1. monoclinic ZrO2, Zr self-interstitial, net spin 0 μB at charge +4 and 1 μB at charge +3: r²SCAN (remark: the host also self-traps holes; such barriers missed their lab check, and real ones can be far lower) classical barrier for hole capture at charge state +3 (configuration-coordinate diagram) 0.70 eV, Eb (Marcus), hole capture, q = +3 0.64 eV
2. A-type La2O3, Ni-on-La substitution, net spin 3 μB at charge 0 and 2 μB at charge -1: r²SCAN (remark: the carrier changes its orbital on the way; the host also self-traps holes; from an extrapolated curve; such barriers missed their lab check, and real ones can be far lower) classical barrier for hole capture at charge state -1 (configuration-coordinate diagram) 0.03 eV